| Compound | Symmetry | System | Method | Remark | Result |
|---|---|---|---|---|---|
| Ge₄S₃Se | P1̄, #2 | substitutional Ir impurity at the Ge site (Ir_Ge) | the study of a defect in HSE06 (with r²SCAN+rVV10's lattice and size correction) | - | E_C − E_D (HSE06) 0.91 eV; E_A − E_VBM of the defect (HSE06) 0.77 eV; HSE06 depth of the defect's deepest level from the nearer band edge 0.77 eV |
| AsSbSe₃ | Pnma, #62 | substitutional Si impurity at the Sb site (Si_Sb) | the study of a defect in HSE06 (with r²SCAN+rVV10's lattice and size correction) | - | E_C − E_D (HSE06) 0.11 eV; E_A − E_VBM of the defect (HSE06) 0.89 eV; HSE06 depth of the defect's deepest level from the nearer band edge 0.11 eV |
| BiLaOSe₂ | P4/nmm, #129 | substitutional F impurity at the O site (F_O) | a hydrogen-like model (on r²SCAN+rVV10's band mass) | a hydrogen-like estimate | E_C − E_D (HSE06) 0.00 eV; HSE06 depth of the defect's deepest level from the nearer band edge 0.00 eV |
| 4H-Ge | P63/mmc | Sb on Ge's site | a hydrogen-like model (on r²SCAN's band mass) | a hydrogen-like estimate | E_C − E_D (HSE06) 0.01 eV; HSE06 depth of the defect's deepest level from the nearer band edge 0.01 eV |
| As₄CdIn₂Sn | I4̄2m, #121 | substitutional Se impurity at the As site (Se_As) | a hydrogen-like model (on r²SCAN's band mass) | a hydrogen-like estimate | E_C − E_D (HSE06) 0.00 eV; HSE06 depth of the defect's deepest level from the nearer band edge 0.00 eV |
| As₂₆Ga₂₇N | P1, #1 | substitutional Si impurity at the Ga site (Si_Ga) | a hydrogen-like model (on r²SCAN's band mass) | a hydrogen-like estimate | E_C − E_D (HSE06) 0.01 eV; HSE06 depth of the defect's deepest level from the nearer band edge 0.01 eV |
| CdBeSe2 | Pna21 | B on Be's site | the study of a defect in HSE06 (with r²SCAN's lattice and size correction) | - | E_C − E_D (HSE06) 0.31 eV; E_A − E_VBM of the defect (HSE06) 2.51 eV; HSE06 depth of the defect's deepest level from the nearer band edge 0.31 eV |
| Zn2SnSiAs4 | I-4 | Al on Zn's site | a hydrogen-like model (on r²SCAN's band mass) | a hydrogen-like estimate | E_C − E_D (HSE06) 0.01 eV; HSE06 depth of the defect's deepest level from the nearer band edge 0.01 eV |